Calculated properties

La on Hf's site in a stack of monoclinic HfO2(010) between TiN(001) electrodes with 3.7 more O per nm² (8.4 Å from the electrode's outer plane at interface 1, in the monoclinic HfO2, at a site bonded to 7 O, 9.4×10¹³ per cm²) was studied in LAK (remark: one site in one model), where its charge state at the electrode's Fermi level equals -1 e, its number of Bader electrons that the electrode gains from the defect equals -0.42 and its Bader charge of the La atom equals 2.17 e.